Simulation summary

With ωB97X-D3(BJ), we obtain for gaseous AlF2Br⁺ (doublet, cation of: bromodifluoroaluminium) a centre-to-ligand Al–F distance of 1.608 angstrom, an interatomic distance d(Al-Br) of 2.414 angstrom, a smallest angle between Al–Br and Al–F bonds at the same Al atom of 106 degrees, a maximum bond angle θ(Br-Al-F) of 107 degrees and a ∠F–Al–F of 147 degrees.

With LC-ωPBE-D3(BJ)/SMD//B3LYP-D4 with no outer waters and a literature proton hydration energy, we obtain for the aqueous equilibrium [Bi(H2O)8]³⁺ ⇌ [Bi(OH)(H2O)5]²⁺ + 2 H2O + H⁺ (remark: the same calculation in ωB97M-V/SMD missed its lab check; the method's mean absolute error on like measurements is 4.1 log units) an acidity constant pK_a at 25 °C of -2.1.

With RPBE on r²SCAN+rVV10 geometries, we obtain for one Na atom on free-standing monolayer 1H-MoSe2 with one Se vacancy in the upper face (remark: the same calculation in r2SCAN+rVV10 missed its lab check) an E_bind at the most favourable binding site, free-atom reference, positive when bound of 1.78 eV, a saddle-point energy for passing through, measured from the free-atom limit of 3.94 eV, an energy relative to an adatom on the pristine sheet at its deepest site of -1.23 eV and a transition-state energy for passing through the sheet, relative to an adatom on the pristine sheet of 4.48 eV.

Calculations on orthorhombic Ni3Ta (r2SCAN structure, axes a < c < b) with r²SCAN + spin-orbit coupling yield a Sharvin conductance per unit area through the (111) plane of 0.517 ×10¹⁵ S/m².

With ωB97M-V//ωB97X-D3(BJ), we obtain for the gas-phase dissociative electron attachment e⁻ + CHF2CF2CH2F → CHF2CF2 + CH2F⁻ (parent molecule: 1,1,2,2,3-pentafluoropropane) (remark: not checked against measurements) a thermodynamic energy threshold E_thr at 0 K of 3.84 eV.

With optB88-vdW//rev-vdW-DF2, we obtain for the reaction W(OH)F4* + H* → WF4* + H2O* on the W(110) surface (remark: the same calculation in rev-vdW-DF2 missed its lab check; the saddle is only one stage's, and another may be higher; DFT didn't follow the whole path) an E_act vs. separately adsorbed reactants of 1.85 eV.

Calculations on an S atom (in a molecule with no bond to the surface; bonded to H and C; accepting an H bond from O) of intact adsorbed BuSH on α-cristobalite SiO2(101) with 4.9 single silanols per nm² (coverage 0.61 per nm²) with PBEsol ΔSCF on r²SCAN+rVV10 geometries (remark: its lab check passed, but had no case like this) yield a S 2p3/2 BE (vs. E_vac of the adsorbate-free surface, one-point calibration to experiment) of 169.00 eV.

With r2SCAN, we obtain for C at an interstitial site in monoclinic Ga2O3 (in the lowest form on its migration path) (remark: a rival form or path lies close; not checked against measurements) a relaxation volume in charge state +4 with the Fermi level at the valence band maximum of 14.0 Å³ and a V_rel (q = +4, EF = CBM) of 42.8 Å³.

With HSE06, we obtain for one C atom replacing O in a W(110)/m-HfO2(010)/W(110) heterostructure enriched in O by 5.6 atoms/nm² (1.5 Å from the electrode's outer plane at interface 1, at a site bonded to 2 Hf + 2 W, 9.4×10¹³ per cm²) (remark: one site in one model; not checked against measurements) a formation energy E_form at the metal electrode's Fermi level (chemical potentials from graphite and the O2 molecule) of 4.32 eV.

With RPBE//r²SCAN+rVV10, we obtain for the reaction Hf* + pyridine(g) → Hf(py)* (py = pyridine) at a top Hf atom (originally bonded to 4 O and 3 Cl) on chlorine-terminated m-HfO2(-111) with a Cl surface density of 9.2 nm⁻² (1.31 nm² cell) (remark: not checked against measurements; includes the strain of a crowded layer; may include a rearrangement of the surface) a ligand uptake energy (negative = exothermic) of -2.93 eV.

With ωB97M-V/SMD//B3LYP-D4, we obtain for the aqueous reaction H3PO4 + Y(OH)2(OYCl2(H2O))(H2O) → YCl2(OP(O)(OH)2)(H2O) + Y(OH)3(H2O) (undissociated molecules at 1 mol/L in pure water, no explicit solvent) (remark: checked against only a few measurements) a G(products) − G(reactants) at 25 °C of -7.8 kJ mol⁻¹ and an electronic reaction energy of -6.7 kJ mol⁻¹.

With r²SCAN + Boltzmann transport with a constant mean free path, we obtain for TlTe (thallium telluride) (space group I4/mcm) (r2SCAN structure) (remark: this method missed its lab check; without dispersion, so weakly bound layers or chains may lie too far apart; a component's sign depends on the scattering that is assumed; so anisotropic that a polycrystal's value can lie far from the mean) an ordinary Hall coefficient for B ∥ a and ωcτ ≪ 1 at 295 K (RH < 0 for electrons) of 20.2 ×10⁻¹⁰ m³/C, an ordinary weak-field Hall coefficient at 295 K with the field along the c axis (negative for electron-like carriers) of 28.1 ×10⁻¹⁰ m³/C and an orientationally averaged weak-field ordinary Hall coefficient at 295 K of 22.9 ×10⁻¹⁰ m³/C.

With PBEsol on rescaled r²SCAN geometries, we obtain for a free-standing 0.8 nm diameter [2-1-10] nanowire of Ru (space group P63/mmc) (10 atoms per repeat) (remark: functionals differ widely on its moments) a max. site magnetic moment of 0.00 μB.

With r²SCAN+rVV10//rev-vdW-DF2, we obtain for CH3OH* dissociation into CH2OH* and H* on the Si-terminated C49-TiSi2(021) surface (a < c < b) (remark: not checked against measurements) a ΔE_rxn (species adsorbed separately) of -0.76 eV.

Calculations on bis(ethylcyclopentadienyl)ruthenium adsorbed on a full inhibitor layer of ethanol (bound by EtOH + OH* → C2H5O* + H2O; 4.1 per nm²) on a-TiO2 with an OH site density of 4.1 sites/nm² (1.46 nm² cell) with transition-state theory on rev-vdW-DF2//r²SCAN+rVV10 (remark: not checked against measurements; one patch of a glass that a learned potential made; with estimated vibrations) yield an Arrhenius activation energy Ea,des for desorption of the intact molecule, T = 250 °C of 0.55 eV, a log10 k_des (k_des in s⁻¹) for desorption of the intact molecule at 150 °C of 11.6 and a log10 k_des (k_des in s⁻¹) for desorption of the intact molecule at 250 °C of 12.9.

Calculations on a Zn atom (bonded to 4 O; 2.29 Å from the defect) at interstitial H (charge +1; as a hydroxyl; nearest metals Zn at 2.3 Å, In at 2.6 Å, In at 2.7 Å, In at 2.7 Å and Zn at 3.0 Å) in amorphous In-Ga-Zn oxide (In:Ga:Zn = 5:1:3) with HSE06 on r²SCAN geometries (remark: such values missed their lab check; a learned potential made the glass; the sign means little, as η is near 1) yield a C_Q (e²qQ/h) of ⁶⁷Zn of 15.8 MHz.

Calculations on a Ga atom (bonded to 4 O; 2.76 Å from the defect) at an O vacancy (charge +2; the missing O was bonded to 3 Ga; nearest metals Ga at 2.2 Å, Ga at 2.2 Å, Ga at 2.8 Å, Ga at 3.3 Å and Zn at 3.4 Å) in amorphous GaZnO_x (Ga/Zn = 2/1) with r2SCAN (remark: such values missed their lab check; a learned potential made the glass; includes a lasting rearrangement of the glass) yield a C_Q(⁷¹Ga) of 37.6 MHz and a quadrupole asymmetry parameter η of 0.40.

Calculations on the band of the O-H stretch of hydrogen-bonded OH bonded to two Al (one mode per cell) at the reacting site after the step O-MoF5* + H2O → O-MoF4(OH)* + HF (earlier: MoF6 binds at O-H and loses F as HF) on OH-terminated α-Al2O3(0001) with 15.3 bridging OH nm⁻² (1.4 nm² cell) with rev-vdW-DF2 (remark: such values missed their lab check in r2SCAN+rVV10; the product may have lower forms) yield a harmonic vibrational frequency of 3600 cm⁻¹.

With HSE06 on r²SCAN geometries, we obtain for the (111) ISF in GaSb (gallium antimonide) (space group F-43m) (with 2×10²⁰ free holes per cm³) (remark: not checked against measurements) a fault energy per unit area of 41.5 mJ/m².

Calculations on magnesium- and zirconium-codoped wurtzite GaN, with 12.5% and 12.5% of cation sites occupied, respectively (stress-free, one quasi-random Ga36Mg6Zr6N48 cell) with LDA (remark: not checked against measurements) yield a squared thickness-mode coupling factor k_t² of 9.7 %.

Calculations on the gas-phase dissociation ZnMe(StBu) → Zn(StBu) + CH3 with PBE0-D3(BJ)//ωB97X-D3(BJ) (remark: not checked against measurements) yield a bond strength (BDE, 0 K) of 3.00 eV.

Calculations on the isolated neutral Y–Pt diatomic system (lowest electronic state found, positive if the Pt end is positive) with scalar-relativistic r²SCAN yield an electric dipole moment at an internuclear distance of 1.4 Å of -0.74 D, an electric dipole moment at an internuclear distance of 1.5 Å of -0.97 D, an electric dipole moment at an internuclear distance of 1.6 Å of -1.16 D, an electric dipole moment at an internuclear distance of 1.8 Å of -1.57 D and an electric dipole moment at an internuclear distance of 2 Å of -2.17 D.

Calculations on a-Ga-Zn-O (Ga:Zn = 1:1) containing an O_i defect (at a site where it rests at charge 0 as a peroxide ion, with O bonded to Zn at 2.02 Å, Ga at 2.04 Å, Zn at 2.25 Å, and O bonded to Zn at 1.99 Å, Zn at 2.02 Å) with r2SCAN (remark: a learned potential made the glass; not checked against measurements, and a related check on crystals missed; a single hole may be bound too weakly; one site in one model) yield an effective correlation energy U_eff of -0.28 eV.

Calculations on ligand substitution in aqueous medium ([Si(C2HO4)(OH)3(H2O)] + C2H2O4 ⇄ [Si(C2O4)2(H2O)2] + 2 H2O) (ligand, in any protonation state: oxalate) with DLPNO-CCSD(T)/CBS//B3LYP-D4 plus ωB97M-V/SMD solvation with no outer waters (remark: not checked against measurements, and ωB97M-V/SMD's mean absolute error on binding constants is 8.1 log units) yield a log K at 25 °C of 1.7.